Calculated properties

[PBE] B27 TiSi(001) surface, t_film = 10.0 Å: average nearest-neighbor distance = 2.468 Å, z_max − z_min of the slab's atomic positions = 9.194 Å, separation of the closest pair of atoms = 2.381 Å
[PBE] In2GaAs2Sb [Imm2], (010) surface, 6.5 Å film: average nearest-neighbor distance = 2.602 Å, z_max − z_min of the slab's atomic positions = 4.659 Å, separation of the closest pair of atoms = 2.525 Å